First-principles data

51R-silicon carbide, biaxial ε∥ = +3%, (0001) plane / DFT (PBE) / relative change in the (0001) interplanar spacing: -0.529 %